trigonal RbCdRhCl6 (P312) was studied in r2SCAN+SOC, where its VB spin splitting equals 0.00 meV and its spin splitting ΔCB equals 2 meV.
tetragonal Hf3Ni4Bi4 (I-42m) was studied in r2SCAN+SOC, where its VB spin splitting equals 31 meV, its coefficient α of the SOC-induced valence-band spin splitting equals 0.53 eV Å, its spin splitting ΔCB equals 13 meV and its spin-splitting parameter α of the conduction band equals 0.43 eV Å.
rhombohedral LiGeF3 (R-3) was studied in r2SCAN+SOC, where its VB spin splitting equals 0.00 meV, its coefficient α of the SOC-induced valence-band spin splitting equals 0.00 eV Å, its spin splitting ΔCB equals 0.00 meV and its spin-splitting parameter α of the conduction band equals 0.00 eV Å.
trigonal CaAl2C2 (P-3m1) was studied in r2SCAN+SOC, where its VB spin splitting equals 0.00 meV, its coefficient α of the SOC-induced valence-band spin splitting equals 0.00 eV Å, its spin splitting ΔCB equals 0.00 meV and its spin-splitting parameter α of the conduction band equals 0.00 eV Å.
Within r2SCAN+SOC, triclinic C30H16N4 (P-1) is found to have a VB spin splitting of 0.00 meV, a coefficient α of the SOC-induced valence-band spin splitting of 0.00 eV Å, a spin splitting ΔCB of 0.00 meV and a spin-splitting parameter α of the conduction band of 0.00 eV Å.
trigonal RbMgInCl6 (P312) was studied in r2SCAN+SOC, where its VB spin splitting equals 18 meV, its coefficient α of the SOC-induced valence-band spin splitting equals 0.07 eV Å and its spin splitting ΔCB equals 0.00 meV.
monoclinic KNaMoS4 (P21/m) was studied in r2SCAN+SOC, where its VB spin splitting equals 0.00 meV, its coefficient α of the SOC-induced valence-band spin splitting equals 0.00 eV Å, its spin splitting ΔCB equals 0.00 meV and its spin-splitting parameter α of the conduction band equals 0.00 eV Å.
trigonal LiPaPd2As2 (P-3m1) was studied in r2SCAN+SOC, where its VB spin splitting equals 0.00 meV, its coefficient α of the SOC-induced valence-band spin splitting equals 0.00 eV Å, its spin splitting ΔCB equals 0.00 meV and its spin-splitting parameter α of the conduction band equals 0.00 eV Å.